Calculations on CaGa2S2Te2 in C2 with DFT-r2SCAN yield a static dielectric constant of 11.
With DFT-r2SCAN, we obtain for Zn2HgBeMg2Te6 in C2, #5 a static dielectric constant of 11.
Calculations on PtK2Se2 in Immm, #71 (sheared by +2.25% between the [100] and [010] axes) with DFT-r2SCAN yield a static dielectric constant of 9.
Calculations on Na3Fr2Br5 in C2/m, #12 with DFT-PBEsol yield a static dielectric constant of 7.
With DFT-PBEsol, we obtain for HfSiC2 in P63mc, #186 (remark: doubtful) a static dielectric constant of 19.
With r²SCAN+D3(BJ)-ATM, we obtain for YScCu2O2Te2 in P4mm a static dielectric constant of 25.
With DFT-r2SCAN, we obtain for AlInP2 in R3m, #160 ((11-20)-plane biaxial strain: +1%) a static dielectric constant of 11.
Calculations on Cd2SrRb2S4 in C2/m, #12 ((001)-plane biaxial strain: +1%) with DFT-r2SCAN yield a static dielectric constant of 10.
Calculations on AuCaBaAs in F-43m, #216 with DFT-PBEsol (remark: doubtful) yield a static dielectric constant of 45.
With DFT-PBEsol, we obtain for KCsH2Br4 in I422, #97 a static dielectric constant of 10.
With DFT-PBEsol, we obtain for MgBaAsH in P3m1, #156 a static dielectric constant of 16.
Calculations on monoclinic wolframite NbScO4 ((001)-plane biaxial strain: +1%) with DFT-PBEsol yield a static dielectric constant of 27.